Simulation summary

At the r2SCAN level, bromine-site tellurium in Mg₄AsBr₃Cl₂ (P31m) (1/9 substitution) shows a M_tot per cell of 0.998 Bohr magnetons and a maximum local spin moment of 0.480 Bohr magnetons.